1. CH3CNHCH adsorbate on Ir(111): rev-vdW-DF2 shortest C–Ir bond length between adsorbate and surface 1.96 angstrom, C–H bond length in the adsorbate 1.10 angstrom, longest C-N bond length in the adsorbate 1.43 angstrom, N–H bond length in the adsorbate 1.02 angstrom, C–C bond distance in the adsorbate 1.49 angstrom
2. hydrogenated amorphous SiCN with 21 atomic percent hydrogen (simulated as Si46N32C26H28), one H2O molecule, guest in the most stable position of one cell, its centre 2.14 Å from the nearest atom of the empty glass, nearest guest–host pair H–N at 2.00 Å: PBE0-D3(BJ) on r²SCAN+rVV10 geometries (remark: not checked against measurements; the glass is a bond-switching model; for the intact gas, which may also react with the glass) E_sol (vs. free gas, < 0 if bound) -0.70 eV
3. a-InGaZnO (In:Ga:Zn = 1:1:2), O atom (bonded to 1 In, 1 Ga and 1 Zn; 1.81 Å from the defect) at interstitial H (charge +1; as a hydroxyl; nearest metals Ga at 2.4 Å, Ga at 2.6 Å, In at 2.8 Å, Zn at 3.1 Å and In at 3.3 Å): HSE06 on r²SCAN geometries (remark: such values missed their lab check; a learned potential made the glass; the sign means little, as η is near 1) nuclear quadrupole coupling constant C_Q of ¹⁷O 3.83 MHz
4. yttrium-doped wurtzite Al0.67Sc0.33N (4.17% of cation sites), fully relaxed Al30Sc16Y2N48 supercell, one special quasi-random structure: DFT (LDA) (remark: the same calculation in r2SCAN+rVV10 missed its lab check) k_t^2 28.4 %
5. the reaction dmbd* → CH3C(CH2)C(CH2)CH2* + H* on Ru(10-15), dmbd: 2,3-dimethylbutadiene: r²SCAN+rVV10//rev-vdW-DF2 (remark: the same calculation in rev-vdW-DF2 missed its lab check) forward activation barrier from the adsorbed reactant 0.54 eV, TS energy vs. gas-phase reactant -3.05 eV
6. Hf substituting for Te in free-standing monolayer 2H-MoTe2: r²SCAN+rVV10 + SOC (remark: the same atoms are lower as another defect; such values missed their lab check) (-/0) defect level above the top of the valence band 1.15 eV, (-/0) defect level below the bottom of the conduction band -0.11 eV, absolute (0/-1) transition level (vacuum level = 0) -3.80 eV
7. cubic O3Y2, Se substituting for O (SeO): DFT-r2SCAN r_min(Se–O), charge state q = +6 1.72 angstrom, off-centre displacement of the Se atom at charge +6 2.40 angstrom, r_min(Se–O), charge state q = +4 1.79 angstrom, off-centre displacement of the Se atom at charge +4 2.02 angstrom, r_min(Se–O), charge state q = +2 1.88 angstrom, off-centre displacement of the Se atom at charge +2 1.34 angstrom
8. adlayer of atomic Ru on Ru/Si-terminated CsCl-type RuSi(110), slab area 0.97 × 10⁻¹⁴ cm² per cell: RPBE//rev-vdW-DF2 (remark: not checked against measurements; the surface itself rearranges; lies above a mixture of thinner and denser layers in rev-vdW-DF2) average formation energy per adsorbate with respect to solid Ru, 12.3 adsorbates/nm² 0.80 eV
9. gas-phase dissociative ionization e⁻ + Ta(vinyl)Cl4 → Ta(vinyl)Cl3 + Cl⁺ + 2 e⁻: B2GP-PLYP-D3(BJ)//ωB97X-D3(BJ) (remark: not checked against measurements) thermochemical threshold E_th(0 K) 16.77 eV
10. gaseous W(NH2)2, name: diamidotungsten: ωB97M-V without VV10//ωB97X-D3(BJ) (remark: a ground state's spin is unsure) electric dipole moment 1.13 D
11. a-InGaZnO (In:Ga:Zn = 1:2:1), O atom (neighbours Ga at 1.82 Å (which has 4 O), Ga at 1.96 Å (6 O), Zn at 1.97 Å (5 O)), sample 3, generated by quenching, no defect introduced, smeared by 1 eV, energy axis anchored to the peak position measured for ZnO: LAK with a full core hole on r²SCAN geometries (remark: such values missed their lab check; a learned potential made the glass) oxygen K-edge photoabsorption onset (defined by σ reaching 0.25 Mb) 532.32 eV, absorption-weighted mean photon energy ⟨E⟩ at the O K edge from 528 to 548 eV 538.59 eV, photon energy of the 1st of 3 absorption maxima at the oxygen K edge 535.2 eV, O K-edge XAS peak position (peak 2 of 3) 538.1 eV, energy of the 3rd of 3 peaks in the O K-edge XAS spectrum 543.1 eV
12. bixbyite In2O3 (space group Ia-3, no. 206), Cu substituting for In (CuIn), charge -1, spin 1/2, on the In site with 6 O at a mean 2.19 Å, about C2 symmetry, nucleus: In with 6 O at 2.15 to 2.23 Å, 3.29 Å from the atom with the most spin, mean of 2 alike: r²SCAN on HSE06 geometries (remark: the isotropic part lacks core polarization) ¹¹⁵In isotropic hyperfine constant -35.5 MHz, ¹¹⁵In dipolar hyperfine coupling T (A∥ = A_iso + 2T) 0.63 MHz
13. gaseous SiH3F, name: fluorosilane: ωB97X-D3(BJ) Hirshfeld charge on Si 0.42 e, Hirshfeld charge on each H atom -0.07 e, Hirshfeld charge on F -0.21 e
14. amorphous SiO2 with 4.1 Si-CH3 per nm², surface Si atom (bonded to 2 O and C, and to O of the adsorbate; 1.8 Å below the adsorbate-free surface's top heavy atom) beside reacted MeCHO (turned into C3H7O (with CH3 from the slab, on Si)), coverage 0.69 per nm²: r²SCAN ΔSCF on r²SCAN+rVV10 geometries (remark: its lab check passed, but had no case like this; one small patch, and a learned potential made the glass; other products may be lower) Si 2p3/2 core-electron binding energy (CEBE) from the adsorbate-free substrate's vacuum level on a scale anchored to one measured line 107.01 eV, ΔE_B(Si 2p3/2) relative to the substrate line -1.08 eV, initial-state component of the Si 2p3/2 binding energy shift with respect to the substrate line -0.97 eV, final-state contribution to the Si 2p3/2 core-level shift relative to the substrate peak -0.11 eV
15. Ca/Ti co-substituted wurtzite AlN with cation-site fractions of 16.7% Ca and 16.7% Ti, (0001) film, -3% biaxial strain, one Al32Ca8Ti8N48 SQS, single-domain: DFT-r2SCAN (remark: not checked against measurements) C11 313 GPa, C12 153 GPa, C13 121 GPa, C33 303 GPa, C44 69 GPa
16. regular Si-Si bond near the Si4O5N2/Si(001) interface, 1.0 Å into the Si from interface 1, total charge 0, reaction: Si-Si + NH3 → Si-NH2 + H-Si: RPBE (remark: one path at one site in one model; not checked against measurements) energy of the initial state with respect to the neutral site plus free NH3 0.44 eV, apparent reaction barrier measured from the isolated neutral site and gaseous NH3 2.83 eV, final-state energy, E_FS, with the bare neutral site and NH3 in the gas phase as the energy zero 1.35 eV
17. β-Si3N4(0001) functionalized with NH2 at 6.0/nm² and NH at 6.0/nm², band of the antisymmetric deformation of CH3 bonded to C (mixed with the antisymmetric deformation of CH3 bonded to N; scissor of CH2 bonded to C and N; 7 modes per cell) at the reacting site after the step N-H* + Hf(NEtMe)4 → N-Hf(NEtMe)3* + HNEtMe, computational cell 1.5 nm² in area: r²SCAN+rVV10 (remark: such values missed their lab check in r2SCAN+rVV10; the product may have lower forms) intensity-weighted centroid of the harmonic frequencies 1481 cm-1, harmonic wavenumber with deuterium substituted for hydrogen 1068 cm-1
18. amorphous Ga-Zn oxide (Ga:Zn = 1:1), O atom (bonded to 1 Ga and 3 Zn; 3.53 Å from the defect) at interstitial H (charge -1; as a hydroxyl; nearest metals Zn at 2.5 Å, Ga at 2.6 Å, Zn at 2.6 Å, Zn at 2.6 Å and Zn at 2.6 Å): LAK on r²SCAN geometries (remark: such values missed their lab check; a learned potential made the glass; it may ionize in a larger cell; metals trap two of the electrons, and in HSE06 such forms are almost never as stable as charge +1; includes a lasting rearrangement of the glass) nuclear quadrupole coupling constant C_Q of ¹⁷O 3.20 MHz
19. single Ag atom on free-standing graphene with a V_C monovacancy, 2% biaxial tensile strain: HSE06+rVV10 on r²SCAN+rVV10 geometries (remark: not checked against measurements) permeation barrier across the sheet, referenced to the landing site 2.39 eV
20. tetragonal perovskite BaO3Ti, Sb substituting for Ba (SbBa): DFT-HSE06 (remark: the perfect host is probably unstable at 0 K; the host's gap is unsure) (+/3+) defect level above the top of the valence band 0.62 eV, (+/3+) defect level below the bottom of the conduction band 2.74 eV
21. polar o-HfO2 (110) (bulk Pmn2_1, free-standing slab, 5 cation layers), indexed using lattice constants 3.4 × 5.1 × 3.8 Å, uncoated, variable-cell relaxation in plane, as-cut area basis: r²SCAN on r²SCAN+rVV10 geometries (remark: not checked against measurements; the film left that phase as it relaxed, and what it became depends on the search) slab energy in excess of the bulk crystal divided by the total area of both surfaces 1.198 J/m^2, relative energy ΔE referenced to monoclinic P21/c bulk 473.8 meV per cation, absolute electrostatic potential energy difference between the vacuum regions on either side of the slab 0.00 eV
22. Rh (space group Fm-3m, no. 225), I substitutional (IRh): LAK + defect scattering theory specific residual resistivity (dilute limit) 4.32 μΩ cm per at.%
23. gas-phase dissociative ionization e⁻ + LaMeCl2 → LaMeCl + Cl⁺ + 2 e⁻: CCSD(T)//ωB97X-D3(BJ) (remark: not checked against measurements) thermochemical threshold E_th(0 K) 18.16 eV
24. interstitial H in the subsurface of Co/Si-terminated CoSi(100), weakest-bound H at 10.3 atoms/nm² (8/cell), most stable subsurface site at depth ≤ 2.15 Å, others still adsorbed: rev-vdW-DF2 (remark: metastable, as a structure with two adatoms bonded lies lower) largest atomic displacement in the host lattice caused by all the cell's hydrogen atoms together 0.14 angstrom, E_strain of the host lattice (whole cell, due to all H atoms) 0.42 eV
25. Ti substituting for Mo in free-standing monolayer 2H-MoS2: rev-vdW-DF2 (remark: a lower bound, as the guest's own compounds aren't counted; not checked against measurements) E_f(q = 0), Mo-rich, μ_Ti = μ(hcp Ti) -0.04 eV, E_f(q = 0), S-rich, μ_Ti = μ(hcp Ti) -2.71 eV
26. As replacing one Rh atom at a depth of 0.5 Å in Si-terminated RhSi(011) (MnP structure), axis convention b < a < c, As relaxes away from the substitutional site: r²SCAN+rVV10 on rescaled rev-vdW-DF2 geometries (remark: the same calculation in rev-vdW-DF2 missed its lab check on pure metals; metastable, as the impurity lies lower away from the site) As-on-Rh defect formation energy E_f (chemical potentials: gas-phase AsH3 − 3/2 H2 for As, elemental solid for Rh) 1.10 eV
27. AlRh (space group Pm-3m, no. 221), Ru substituting for Al at the (110) antiphase boundary, 1/2[1-11] shift, after a sideways translation away from the ideal geometry: RPBE on r²SCAN geometries (remark: not checked against measurements) segregation energy at the site closest to the fault plane (negative = bound) -0.542 eV
28. gas-phase dissociation Nb(NtBu)⁻ → Nb + NtBu⁻: ωB97M-V//ωB97X-D3(BJ) (remark: not checked against measurements; unsure, as CCSD(T) disagrees) D(0 K) 5.69 eV
29. Al3Ti (space group I4/mmm, no. 139), O diffusing interstitially, along the axis of easiest diffusion, little anisotropy: RPBE + harmonic transition-state theory on rescaled r²SCAN geometries and vibrations (remark: not checked against measurements) log₁₀ D (D in m²/s) at 100 °C -10.5, log₁₀ D (D in m²/s) at 400 °C -8.8, log₁₀ D (D in m²/s) at 800 °C -8.0, activation energy for diffusion from the Arrhenius slope at 400 °C 0.31 eV, log10 D_0 (D_0 in m²/s, T = 400 °C) -6.5
30. a-InGaZnO (In:Ga:Zn = 5:1:6), In atom (with a share of the trapped electrons; neighbours O at 2.08, 2.12 and 2.17 Å; nearest metal Zn at 2.58 Å; 1.5 Å from the defect) at an O vacancy (charge 0; the missing O was bonded to 1 In and 3 Zn; nearest metals In at 1.5 Å, Zn at 1.8 Å, Zn at 1.9 Å, Zn at 2.6 Å and Zn at 3.0 Å): HSE06 on r²SCAN geometries (remark: such values missed their lab check, which had only other elements; a learned potential made the glass) nuclear quadrupole interaction constant C_Q(¹¹⁵In) -249 MHz, η (EFG) 0.62
31. gaseous AuCl(CNMe)⁺, doublet, cation of: chloro(methyl isocyanide)gold: ωB97X-D3(BJ) zero-point energy 1.310 eV, highest harmonic vibrational frequency 3199 cm-1
32. Ge-I, Rh substitutional (RhGe), net spin moment: 0 μB for charge +1, 1 μB for charge 0: r²SCAN + one-dimensional multiphonon theory with HSE06 coupling (remark: from an extrapolated curve; other routes probably dominate; such values missed their lab check badly, and real capture can be far faster) direct multiphonon electron capture cross-section at 300 K, charge state +1 5.4e-24 cm²